Simulation summary

[GGA-PBEsol] CdSe2O5 (No. 15), (001) slab, 5.2 Å film: E_vac − E_VBM = 6.66 eV